DFT results

DFT (PBEsol) run on Li2PdAl (space group F-43m) finished: electronic density of states near the Fermi level (within about 0.2 eV) = 0.368 states/eV per atom, average Fermi velocity = 8.450 10⁵ m/s, ħω_p (directional average) = 7.437 eV, direction-averaged resistivity scaling figure of merit (ρ_0λ) = 8.194 10⁻¹⁶ Ω m²
LDA (VWN) run on Ag2 Au4 Cd1 Zn1 (space group I4/mmm), under uniaxial strain of +1% in the [110] direction finished: electronic density of states near the Fermi level (within about 0.2 eV) = 0.294 states/eV per atom
DFT (PBEsol) run on Te1 Zr5 (space group Cmmm), under an applied pressure of 8 GPa finished: electronic density of states near the Fermi level (within about 0.2 eV) = 1.146 states/eV per atom
DFT (PBEsol) run on As2 In3 N1 (space group P3m1), (10-10)-plane biaxial strain: +2%, cell clamped out of plane finished: electronic density of states near the Fermi level (within about 0.2 eV) = 0.144 states/eV per atom, E(ε) − E(0) = 8.828 meV per atom, half-trace of the in-plane stress tensor (compression negative) = 2.874 GPa
DFT-LDA run on Cr4 Hf1 Nb1 (space group F-43m), (110)-plane biaxial strain: +3%, cell clamped out of plane finished: electronic density of states near the Fermi level (within about 0.2 eV) = 0.722 states/eV per atom
HSE06 hybrid DFT run on Al3 Ga1 Hf2 (space group R-3m) finished: electronic density of states near the Fermi level (within about 0.2 eV) = 0.233 states/eV per atom
DFT-LDA run on Mo1 Pt3 (space group P4/mmm) finished: electronic density of states near the Fermi level (within about 0.2 eV) = 0.754 states/eV per atom, average Fermi velocity = 5.375 10⁵ m/s
HSE06 hybrid DFT run on Ag4 Pd4 Pt1 (space group I4/mmm), under uniaxial strain of -2% in the [001] direction finished: electronic density of states near the Fermi level (within about 0.2 eV) = 0.347 states/eV per atom, E(ε) − E(0) = 0.939 meV per atom, uniaxial stress (+ tensile, − compressive) = -1.143 GPa
DFT (PBEsol) run on Hf3PtAl3Si2 (space group P-62m) finished: electronic density of states near the Fermi level (within about 0.2 eV) = 0.746 states/eV per atom, Voigt–Reuss–Hill shear modulus = 52.17 GPa, Young's modulus E in the Hill approximation = 139.9 GPa, C11 = 187.2 GPa, C12 = 113.6 GPa, C13 = 126.9 GPa
optB88-vdW run on NbMo2Se2Te4 (space group P3m1), -4.5% biaxial strain in the (0001) plane, other dimensions held finished: electronic density of states near the Fermi level (within about 0.2 eV) = 0.394 states/eV per atom
r2SCAN meta-GGA run on Ba1 La1 O5 Zr2 (space group P4/mmm), lattice fixed to that of BaLaTi2O5 finished: electronic density of states near the Fermi level (within about 0.2 eV) = 0.158 states/eV per atom
optB88-vdW run on Pd5Ag (space group P4/mmm) finished: electronic density of states near the Fermi level (within about 0.2 eV) = 1.635 states/eV per atom
mBEEF run on TaMoW2 (space group Fm-3m), on the lattice of TaNbW2 finished: electronic density of states near the Fermi level (within about 0.2 eV) = 0.381 states/eV per atom, average Fermi velocity = 7.997 10⁵ m/s
r²SCAN+SOC run on Hf2 N4 V1 Zr1 (space group P4mm) (remark: not the ground state) finished: electronic density of states near the Fermi level (within about 0.2 eV) = 0.509 states/eV per atom, magnitude of the largest atomic orbital magnetic moment = 0.003 μ_B
DFT-LDA run on Ga1 Mg2 Zr1 (space group I4/mmm), lattice fixed to that of ZrIn2Ga finished: electronic density of states near the Fermi level (within about 0.2 eV) = 1.022 states/eV per atom, average Fermi velocity = 3.313 10⁵ m/s
AM05 run on Al1 Ga1 Hg1 Sc1 (space group Pmmm) finished: electronic density of states near the Fermi level (within about 0.2 eV) = 0.333 states/eV per atom, average Fermi velocity = 7.639 10⁵ m/s